DFT results

tetragonal Al6 Ir1 Ni4 Pt1 (I4mm, tetragonal) by PET-OMat-S (machine-learned potential) => arithmetic mean of the Voigt and Reuss shear moduli 52.61 GPa, VRH Young's modulus 143.2 GPa, elastic tensor component C11 281.2 GPa, elastic tensor component C12 68.65 GPa, elastic tensor component C13 162.6 GPa, elastic tensor component C33 195.4 GPa
Mn4Co3Fe (P4/mmm) by PET-OMat-S (machine-learned potential) => arithmetic mean of the Voigt and Reuss shear moduli 96.11 GPa, VRH Young's modulus 242.4 GPa, elastic tensor component C11 262.6 GPa, elastic tensor component C12 124.2 GPa, elastic tensor component C13 122.3 GPa, elastic tensor component C33 258.9 GPa
In4Bi (P-3m1) by PET-OMAD-S (machine-learned potential) => arithmetic mean of the Voigt and Reuss shear moduli 6.52 GPa, VRH Young's modulus 18.63 GPa, relative total energy (C2/m phase taken as zero) 21.15 meV atom⁻¹, ν (Hill average) 0.428, polycrystalline longitudinal sound velocity 2.500 km s⁻¹, speed of sound (shear waves, polycrystal) 0.889 km s⁻¹
TaCoNiAl (F-43m) by EAM (force field) => arithmetic mean of the Voigt and Reuss shear moduli 22.52 GPa, VRH Young's modulus 63.93 GPa, elastic tensor component C11 135.7 GPa, elastic tensor component C12 130.0 GPa, elastic tensor component C44 62.10 GPa, ν (Hill average) 0.419
tetragonal Cd1 Cu2 Se4 Si1 (I-42m, tetragonal) by SevenNet-0 (machine-learned potential) => arithmetic mean of the Voigt and Reuss shear moduli 16.04 GPa, VRH Young's modulus 44.07 GPa, elastic tensor component C11 75.33 GPa, elastic tensor component C12 54.31 GPa, elastic tensor component C13 50.47 GPa, elastic tensor component C33 66.15 GPa
Mg4Zn3O7 (R3m) by MACE-MPA-0+D3(BJ) (machine-learned potential) => arithmetic mean of the Voigt and Reuss shear moduli 90.22 GPa, VRH Young's modulus 229.9 GPa, energy relative to the R-3m ordering with 14% unlike pairs -0.552 meV atom⁻¹, ν (Hill average) 0.274, polycrystalline longitudinal sound velocity 7.610 km s⁻¹, speed of sound (shear waves, polycrystal) 4.245 km s⁻¹
hexagonal Ba1 Pt1 (P63/mmc, hexagonal) by HSE06 hybrid DFT => arithmetic mean of the Voigt and Reuss shear moduli 19.17 GPa, VRH Young's modulus 51.18 GPa, elastic tensor component C11 72.12 GPa, elastic tensor component C12 39.13 GPa, elastic tensor component C13 33.92 GPa, elastic tensor component C33 113.0 GPa
cubic O2 W1 (Fm-3m, cubic) by PET-MAD-S 1.6 (machine-learned potential) => arithmetic mean of the Voigt and Reuss shear moduli 173.1 GPa, VRH Young's modulus 432.5 GPa, relative energy (rutile phase = 0) 442.8 meV atom⁻¹, ν (Hill average) 0.250